| crystal | symmetry | theory | formation energy [eV per atom] |
|---|---|---|---|
| CuNb2Sb3 | P-4m2 | DFT (r2SCAN) | -0.22 |